Simulation summary

compound & symmetry & system & functional & remark & result \\
\hline
Nb8NiPt3 & C2/m & - & HSE & - & density of states within about 0.4 eV of the Fermi level 0.623 states/eV per atom; energy of mixing from Nb2Pt and Nb2Ni in the Fmmm structure -4.916 meV/atom \\
Cs2CdAsH & P21/m & - & GGA-PBEsol & - & formation energy -0.3 eV/atom \\
TbRh3B2 & P6/mmm & carbon replacing boron, sublattice concentration 1/12 & PET-OMat-S (machine-learned potential) & - & substitution energy 1.9 eV \\
Pt2Cu3Zn3 & Pmmm & neutral Cu-on-Pt antisite, 32-atom cell, from the pure elements & HSE & doubtful: it includes the strain energy of another functional's geometry & formation energy 1.4 eV \\
RhBiS & P213 & - & HSE & - & volume 19 Å³/atom \\
SrHN & Pnma & - & HSE & doubtful: it relaxed to a cell whose proportions differ from the given one's by over 8% & theoretical smallest direct gap 2.687 eV \\
Pd2Ni2GeTi & P4mm & - & HSE & - & theoretical band gap 0.0 eV \\
HfNiGe & Pnma & - & r2SCAN+rVV10 & - & formation energy -0.8 eV/atom \\
lisiguangite (CuPtBiS3) & - & (001)-oriented surface, d_slab = 12.5 Å & PET-OMat-S (machine-learned potential) & - & surface energy 0.2 J/m2 \\
Hf2TiV2S10 & P-3m1 & neutral antisite titanium on the vanadium sublattice, periodic cell with 45 atoms & PBEsol+DMFT & - & largest lasting moment of a d shell in the paramagnet 0.931 μB; largest instantaneous moment of a d shell 1.931 μB \\
Ca2Pt4GaSn3 & P-4m2 & neutral calcium vacancy, 30-atom supercell, referenced to the pure elements & r²SCAN & - & formation energy 3.3 eV \\
TlAlPo2 & I4/mcm & (101)-oriented surface, d_slab = 5.4 Å & HSE12 & - & electron affinity 3.3 eV \\
MgCu2SiS3Se & Cm & O substituting for S (site 1 of 2), 1 in 15 & MACE-MPA-0+D3(BJ) (machine-learned potential) & - & substitution energy -1.7 eV \\
Mg2SiO4 & Fd-3m & Te substituting for Si, 1 in 8 & HSE & doubtful: it includes the strain energy of another functional's geometry & substitution energy 7.7 eV \\
Ti2TaBi & P4/mmm & - & SCAN+rVV10 & - & density of states within about 0.2 eV of the Fermi level 0.792 states/eV per atom; mean Fermi velocity 3.313 10⁵ m/s \\
AuCu3Sn2Bi2 & P3m1 & (11-20) surface, 6.4 Å film & HSE & doubtful: it includes the strain energy of another functional's geometry & surface energy 0.7 J/m2 \\